Computed values

r2SCAN+rVV10 gives an O vacancy near the SiO$_{2}$/Si(001) interface (model 3) (5.7 Å into the amorphous SiO2 from interface 1, total charge 0, reaction: Si-Si + H2O → Si-OH + H-Si) (remark: one path at one site in one model; not checked against measurements) an E$_{IS}$ − E(site⁰) − E(H$_{2}$O, gas) of -0.57 eV, a transition-state energy relative to the isolated neutral site and gas-phase H$_{2}$O of 0.78 eV and a FS energy referenced to the separated reactants, neutral site and gas-phase H$_{2}$O of -2.32 eV.